{"formula": "reaction in water in which ethaneperoxoic acid oxidizes the germanium cluster model Ge(GeH3)2(OH)-H at its Ge–H bond", "case": "3 additional explicit water molecules, 1 M etchant, single-step oxidation", "xc": "ωB97M-V/C-PCM//B3LYP-D4", "remark": "this method missed its lab check", "Gibbs free energy of the reactant complex relative to the separated reactants at 25 °C [kJ mol⁻¹]": 25.6, "Gibbs free energy change from the separated reactants to the product complex at 25 °C [kJ mol⁻¹]": -358.7}
{"formula": "the aqueous cleavage of the B-O bond of B(OH)2-OSi(OH)3 (a cluster model of borosilicate glass) by H2PO4⁻", "case": "3 further explicit waters, etchant at 1 mol/L, associative path", "xc": "r²SCAN-D4/SMD//B3LYP-D4", "remark": "this method missed its lab check", "largest free energy barrier at 25 °C measured from the reactants or any preceding minimum [kJ mol⁻¹]": 42.1, "log10 of the Eyring rate constant per bond (s⁻¹) at 25 °C and 1 M etchant": 5.4}
{"formula": "amorphous SiO2 of ordinary density, built by bond switching", "case": "one NH3 molecule, at one cell's bottleneck, in a ring of 9 Si and 9 O atoms, centred 2.46 Å from the nearest atom of the undisturbed glass, closest contact H to O 2.33 Å, at the transition state", "xc": "r²SCAN+rVV10", "remark": "the glass is a bond-switching model", "net molecular charge (Bader) [e]": 0.02, "length of the molecule's longest bond [angstrom]": 1.019, "maximum displacement magnitude among the glass matrix atoms [angstrom]": 0.31, "glass strain energy [eV]": 0.23}
{"formula": "β-Si3N4(0001) surface terminated with 6.0 NH2 and 6.0 NH per nm²", "case": "band of the Mo-N stretch of N bonded to Mo and Si (mixed with the twist of NH2 bonded to two Si; Si-N stretch of N bonded to Mo and Si; one mode per cell) at the reacting site before the step N-MoF5* + NH3 → N-MoF4(NH2)* + HF (earlier: MoF6 binds at N-H and loses F as HF; one surface proton had also moved), cell covering 1.5 square nanometres", "xc": "r²SCAN+rVV10", "remark": "such values missed their lab check in r2SCAN+rVV10", "ω_harm [1/cm]": 1105}
{"formula": "breakdown of CNH already adsorbed on Al/Ni-terminated NiAl(110) into NH* and adsorbed C", "xc": "harmonic transition-state theory on r²SCAN+rVV10//rev-vdW-DF2", "remark": "the same calculation in rev-vdW-DF2 missed its lab check on barriers", "log10 k_fwd (s⁻¹) at 200 °C": 2.4, "log10 k_fwd (s⁻¹) at 300 °C": 4.2, "log10 k_fwd (s⁻¹) at 400 °C": 5.5, "log10 of the reverse reaction rate per site in s⁻¹ at unit coverages and 300 °C": 0.7}
{"formula": "clean a-Al2O3 slab", "case": "Si atom (in SiH3; bonded to 3 H, and to O of the surface) of reacted SiH4 (split into SiH3 (on O) and H (on Al)), surface coverage 0.90 nm⁻²", "xc": "HSE06 ΔSCF on r²SCAN+rVV10 geometries", "remark": "its lab check passed, but had no case like this; one small patch, and a learned potential made the glass; other products may be lower", "Si 2p3/2 XPS peak position on a binding-energy scale zeroed at the adsorbate-free surface's vacuum level and calibrated with one measured line [eV]": 107.39}
{"formula": "dissociation of adsorbed CI into C* and I* on Ru(0001)", "xc": "r²SCAN+rVV10//rev-vdW-DF2", "remark": "the same calculation in rev-vdW-DF2 missed its lab check; no saddle was found on the path", "activation energy along the proposed path, from the adsorbed reactant [eV]": 0.00}
{"formula": "amorphous InGaZnO4 with a low mass density of 5.53 g cm⁻³", "case": "11 O atoms (those within 4 Å of the defect) at an O vacancy (charge 0; the missing O was bonded to 3 In and 1 Ga; nearest metals In at 1.7 Å, Ga at 1.8 Å, In at 2.4 Å, In at 2.6 Å and Zn at 3.3 Å)", "xc": "r2SCAN", "remark": "not checked against measurements; a learned potential made the glass", "average initial-state O 1s core-level binding energy shift relative to the same atoms in the defect-free structure [eV]": 0.00}